Pd$_3$Zr [Pm$\bar{3}$m, #221]
functional: r²SCAN
shortest Zr–Pd distance: 2.83 Å

Ni₂CeF₈ [C2/m, #12]
functional: r²SCAN+U
shortest Ni–F distance: 2.04 Å
shortest Ce–F distance: 2.25 Å

LuNi5 [P6/mmm]
functional: r²SCAN
shortest Ni–Ni distance: 2.39 Å
shortest Lu–Ni distance: 2.76 Å

Pt$_9$Fe$_2$W [P4/mmm, #123]
functional: r²SCAN
shortest Fe–Pt distance: 2.69 Å
shortest Pt–Pt distance: 2.75 Å
shortest W–Pt distance: 2.75 Å

TaCo$_2$LaBa$_2$O$_8$ [P2/m, #10]
functional: r²SCAN+U
shortest Ta–O distance: 1.95 Å
shortest Co–O distance: 2.00 Å
shortest La–O distance: 2.53 Å
shortest Ba–O distance: 2.84 Å

Bi$_2$TbLi$_3$S$_6$ [C2/m, #12]
functional: r²SCAN
shortest Li–S distance: 2.70 Å
shortest Tb–S distance: 2.76 Å
shortest Bi–S distance: 2.80 Å

Au$_7$Pt$_5$Ba [Imm2, #44]
functional: r²SCAN
shortest Pt–Pt distance: 2.70 Å
shortest Pt–Au distance: 2.73 Å
shortest Ba–Au distance: 3.18 Å

SbTe$_5$ [P2/m, #10]
functional: r²SCAN+rVV10
shortest Sb–Te distance: 3.07 Å
shortest Te–Te distance: 3.08 Å

ThLi$_2$Rb$_2$Te$_4$ [C2/m, #12]
functional: r²SCAN+rVV10
shortest Li–Te distance: 2.77 Å
shortest Th–Te distance: 3.13 Å
shortest Rb–Te distance: 3.69 Å

V$_4$O$_7$F$_5$ [P1, #1]
functional: r²SCAN+U
shortest V–O distance: 1.60 Å
shortest V–F distance: 1.89 Å

NiMn3O8 [R-3m]
functional: r²SCAN+U+rVV10
shortest Ni–O distance: 1.88 Å
shortest Mn–O distance: 1.89 Å

Ca5Au2In [I4/mcm]
functional: r²SCAN
shortest Au–Au distance: 2.91 Å
shortest Ca–Au distance: 3.08 Å
shortest Ca–In distance: 3.39 Å